Computed values

* otherwise H-covered Si(001)-(2×1) with SB steps (rebonded), reaction GeH4(g) → GeH3* + H* (dissociative adsorption) at the two atoms of the upper terrace's last dimer (bare Si and bare Si), A = 4.73 nm² per surface cell: r2SCAN+rVV10 Ge-Si distance at the transition state (a bond that the reaction forms) 3.07 Å, H-Si distance at the transition state (a bond that the reaction forms) 1.61 Å, Ge-H distance at the transition state (a bond that the reaction breaks) 1.77 Å, lower bound on the transition state's imaginary frequency 186 cm-1